Computed values

formula & space group & case & experimental value & method & specific surface energy [J/m2] \\
\hline
Y4AlN3 & P63/mmc, no. 194 & (21-30) facet & - & r2SCAN+rVV10 & 1.61 \\
Er2CuAl & Fm-3m & (110) surface & - & r2SCAN+rVV10 & 1.36 \\
Ta8Nb3W2 & P-1 & (10-1) surface & - & r2SCAN meta-GGA & 2.91 \\
A15 molybdenum & - & (211) facet & Mo (Im-3m): mean surface energy = 2.6 J/m² & r2SCAN+rVV10 & 3.58 \\
Ti2TaSi2 & P4/mbm & (211) surface & - & r2SCAN meta-GGA & 2.33 \\
MoCoB & Pnma, no. 62 & (001) facet, non-spin-polarized & - & r2SCAN meta-GGA & 3.69 \\
Th2Zn17-type Sm2Fe15Al2 & R-3m, no. 166 & (01-12) facet & - & r2SCAN meta-GGA & 1.94 \\
Sr2W2N5 & C2/m, no. 12 & (001) facet & - & r2SCAN meta-GGA & 0.71 \\